| Compound | Symmetry | Method | Elastic stiffness c33 [GPa] | Elastic stiffness c44 [GPa] | Directionally averaged bare plasma frequency [eV] | Intraband plasma energy for polarisation parallel to the basal plane [eV] | c-axis Drude plasma frequency [eV] | Mean ρ_0 × λ over crystal directions [10⁻¹⁶ Ω m²] |
|---|---|---|---|---|---|---|---|---|
| TiTaZn4 | P4/mmm | GGA-PBEsol | 173.7 | 110.6 | 4.870 | 5.497 | 3.273 | 12.38 |